Simulation summary

When the (100) Ca2 O7 Sr1 Ti2 surface [Cmc21] is calculated with r²SCAN, the molecular H2 adsorption energy (DFT, r2SCAN) is -0.11 eV.

When a (001)-oriented surface of LaVO4 (lanthanum vanadate) [I41/a] is calculated with r²SCAN, the molecular H2 adsorption energy (DFT, r2SCAN) is -0.11 eV.